Simulation summary

GaAl3Sb4 (Pmm2, no. 25) | r2SCAN+SOC | volume per atom: 29.3 Å3/atom
MgCdZnS3 (Cm, no. 8) | GGA-PBEsol | calculated direct band gap: 1.957 eV